Calculated properties

crystal & symmetry & system & functional & result \\
\hline
hexagonal Ta-Pt compound TaPt5 & #189 & lattice fixed to that of TaAu5 & DFT (PBEsol) & density of states within about 0.2 eV of the Fermi energy 0.866 states/eV per atom \\
trigonal TaW2S2Se4 & #156 & - & r2SCAN-L & density of states within about 0.2 eV of the Fermi energy 0.317 states/eV per atom \\
Hf2S & P63/mmc & - & r2SCAN+SOC & density of states within about 0.2 eV of the Fermi energy 0.438 states/eV per atom \\
orthorhombic Nb-Fe-Co compound Nb2FeCo2 & #71 & - & DFT (PBEsol) & density of states within about 0.2 eV of the Fermi energy 1.067 states/eV per atom; DOS spin polarization near EF -1.60 %; max. atomic spin moment ms 1.714 μB \\
trigonal Fe-Co compound Fe7Co2 & #164 & - & DFT-LDA & density of states within about 0.2 eV of the Fermi energy 0.766 states/eV per atom; DOS spin polarization near EF 15.92 %; max. atomic spin moment ms 2.464 μB \\
cubic Cr-Co-Rh compound Cr4CoRh & #216 & - & MS-B86bl & density of states within about 0.2 eV of the Fermi energy 0.745 states/eV per atom \\
CuAuAgSn2 & P3m1 & - & hybrid DFT (HSE06) & density of states within about 0.2 eV of the Fermi energy 0.351 states/eV per atom \\
LaAlC & Cmcm & - & hybrid DFT (HSE06) & density of states within about 0.2 eV of the Fermi energy 0.128 states/eV per atom \\
rutile MoO2 & P42/mnm & +1.5% biaxial strain in the (110) plane, other dimensions held & DFT (r2SCAN) & density of states within about 0.2 eV of the Fermi energy 0.204 states/eV per atom; DOS spin polarization near EF 100 %; max. atomic spin moment ms 1.423 μB; strain-induced change in total energy 10.51 meV/atom; average in-plane normal stress (+ tensile, − compressive) 9.475 GPa \\
tetragonal Nb-Os compound Nb3Os & #123 & - & v2-sregTM & density of states within about 0.2 eV of the Fermi energy 0.491 states/eV per atom; average vF 5.987 10⁵ m/s \\
orthorhombic Mo3CAs & #63 & - & MS1 & density of states within about 0.2 eV of the Fermi energy 0.713 states/eV per atom \\
orthorhombic barium carbide Ba3C & #67 & lattice fixed to that of Ba3O & DFT (r2SCAN) & density of states within about 0.2 eV of the Fermi energy 1.073 states/eV per atom \\